Simulation summary

K2NiTiSe4 [C2/c] was studied in r2SCAN+rVV10, where its average net Bader charge per K atom equals 0.84 e, its average net Bader charge per Ni atom equals 0.54 e, its average net Bader charge per Ti atom equals 1.61 e and its average net Bader charge per Se atom equals -0.96 e.

Within r2SCAN meta-GGA, orthorhombic ZrCuSn [Pnma] is found to have an average net Bader charge per Zr atom of 1.35 e, an average net Bader charge per Cu atom of -0.56 e and an average net Bader charge per Sn atom of -0.78 e.

Within r2SCAN+U+rVV10, trigonal Rb2LiNiCl6 [P-3m1] is found to have an average net Bader charge per Rb atom of 0.88 e, an average net Bader charge per Li atom of 0.90 e, an average net Bader charge per Ni atom of 1.16 e and an average net Bader charge per Cl atom of -0.64 e.

Within r2SCAN meta-GGA, Ni4Pt4Cu [I4/mmm] is found to have an average net Bader charge per Ni atom of 0.30 e, an average net Bader charge per Pt atom of -0.39 e and an average net Bader charge per Cu atom of 0.36 e.

Within r2SCAN+rVV10, monoclinic Tl3USn2Se6 [C2/m] is found to have an average net Bader charge per Tl atom of 0.55 e, an average net Bader charge per U atom of 1.94 e, an average net Bader charge per Sn atom of 0.97 e and an average net Bader charge per Se atom of -0.92 e.

Within r2SCAN+rVV10, monoclinic C8H20Cl3NPd [C2/m] is found to have an average net Bader charge per N atom of -0.99 e, an average net Bader charge per H atom of 0.05 e, an average net Bader charge per Pd atom of 0.66 e, an average net Bader charge per C atom of 0.11 e and an average net Bader charge per Cl atom of -0.50 e.

orthorhombic RbP5 [Pmc21] was studied in r2SCAN+rVV10, where its average net Bader charge per Rb atom equals 0.80 e and its average net Bader charge per P atom equals -0.16 e.

Co-1212 (Sr2YCu2CoO7) was studied in r2SCAN+U, where its average net Bader charge per Sr atom equals 1.61 e, its average net Bader charge per Y atom equals 2.23 e, its average net Bader charge per Cu atom equals 1.09 e, its average net Bader charge per Co atom equals 1.54 e and its average net Bader charge per O atom equals -1.31 e.

Within r2SCAN+U, FeV4O12 [P1] is found to have an average net Bader charge per Fe atom of 2.03 e, an average net Bader charge per V atom of 2.32 e and an average net Bader charge per O atom of -0.94 e.

CaB2O4(I) was studied in r2SCAN meta-GGA, where its average net Bader charge per Ca atom equals 1.66 e, its average net Bader charge per B atom equals 2.42 e and its average net Bader charge per O atom equals -1.63 e.

Within r2SCAN+rVV10, rhombohedral Tl4Y3UTe8 [R-3m] is found to have an average net Bader charge per Tl atom of 0.50 e, an average net Bader charge per Y atom of 1.85 e, an average net Bader charge per U atom of 1.68 e and an average net Bader charge per Te atom of -1.15 e.

Within r2SCAN meta-GGA, Ni4RhGa5 [P4/mmm] is found to have an average net Bader charge per Ni atom of -0.34 e, an average net Bader charge per Rh atom of -0.68 e and an average net Bader charge per Ga atom of 0.41 e.

Within r2SCAN meta-GGA, Sc6MnAl2 [P-62m] is found to have an average net Bader charge per Sc atom of 1.20 e, an average net Bader charge per Mn atom of -2.79 e and an average net Bader charge per Al atom of -2.21 e.

Within r2SCAN meta-GGA, tetragonal YSc2Mg [P4mm] is found to have an average net Bader charge per Y atom of 0.71 e and an average net Bader charge per Mg atom of -0.73 e.

trigonal V3Mn8Al [P3m1] was studied in r2SCAN meta-GGA, where its average net Bader charge per V atom equals 0.81 e, its average net Bader charge per Mn atom equals -0.41 e and its average net Bader charge per Al atom equals 0.87 e.

Within r2SCAN meta-GGA, BaIn4 [I4/mmm] is found to have an average net Bader charge per Ba atom of 1.27 e and an average net Bader charge per In atom of -0.32 e.

orthorhombic Pt5Ga3 [Pbam] was studied in r2SCAN meta-GGA, where its average net Bader charge per Pt atom equals -0.56 e and its average net Bader charge per Ga atom equals 0.93 e.

Within r2SCAN+rVV10, monoclinic CsNbBr6 [C2/c] is found to have an average net Bader charge per Cs atom of 0.86 e, an average net Bader charge per Nb atom of 2.18 e and an average net Bader charge per Br atom of -0.51 e.

Within r2SCAN meta-GGA, tetragonal Sr2Zn4In3Al [P-4m2] is found to have an average net Bader charge per Sr atom of 1.37 e, an average net Bader charge per Zn atom of -0.46 e, an average net Bader charge per In atom of -0.41 e and an average net Bader charge per Al atom of 0.31 e.

Zr2FeGe [P21/m] was studied in r2SCAN meta-GGA, where its average net Bader charge per Zr atom equals 1.35 e, its average net Bader charge per Fe atom equals -1.14 e and its average net Bader charge per Ge atom equals -1.56 e.

hexagonal ScCo4B [P6/mmm] was studied in r2SCAN meta-GGA, where its average net Bader charge per Sc atom equals 1.63 e, its average net Bader charge per Co atom equals -0.28 e and its average net Bader charge per B atom equals -0.50 e.

monoclinic Y2Hf2N3 [C2/m] was studied in r2SCAN meta-GGA, where its average net Bader charge per Y atom equals 1.69 e, its average net Bader charge per Hf atom equals 1.30 e and its average net Bader charge per N atom equals -1.99 e.

Within r2SCAN meta-GGA, monoclinic La8Sn2Si [C2/m] is found to have an average net Bader charge per La atom of 0.72 e, an average net Bader charge per Sn atom of -1.88 e and an average net Bader charge per Si atom of -2.03 e.

Within r2SCAN meta-GGA, orthorhombic Ba3VO6 [Cmc21] is found to have an average net Bader charge per Ba atom of 1.60 e, an average net Bader charge per V atom of 2.21 e and an average net Bader charge per O atom of -1.17 e.